Calculated properties

Q: What does r²SCAN on HSE06 geometries give for the Al-N pair (Al_Ga–N_O) in monoclinic indium gallium zinc oxide (P2/m) (Ga and Zn ordered in rows, charge +2, spin 1/2, on the O site with 2 Ga and 2 Zn at a mean 1.99 Å, about Cs symmetry, nucleus: Ga with 5 O at 1.87 to 2.17 Å, 4.23 Å from the atom with the most spin, mean of 2 alike)?
A: The e²qQ/h for ⁶⁹Ga is -9.80 MHz and the Voronoi spin population of the atom is 0.000 electrons.

Task: estimate the DD-PBE0 on HSE06 geometries result for the Fe-vacancy pair (Fe_Ga–V_N) in hexagonal gallium mononitride (charge 0, spin 2, about Cs symmetry, nucleus: Ga with 3 N at 1.94 to 1.96 Å, 3.05 Å from the atom with the most spin, mean of 2 alike).
Answer: e²qQ/h for ⁶⁹Ga 34.2 MHz and Voronoi spin population of the atom -0.008 electrons

Q: What does DD-PBE0 on HSE06 geometries give for an O vacancy in beta-gallium sesquioxide (C2/m) (charge +1, spin 1/2, on the O site with 3 Ga at a mean 1.91 Å, about Cs symmetry, nucleus: Ga with 5 O at 1.90 to 2.03 Å, 3.49 Å from the atom with the most spin, mean of 2 alike) (remark: this charge is never the stable one)?
A: The e²qQ/h for ⁶⁹Ga is 28.7 MHz and the Voronoi spin population of the atom is 0.070 electrons.